{"formula": "SrCaIr3O8", "sg": "R3m", "xc": "optB86b-vdW", "remark": "doubtful: it includes the strain energy of another functional's geometry", "mixing energy relative to Ca2Ir3O8 and Sr2Ir3O8 in the R-3m structure [meV/atom]": 3.632}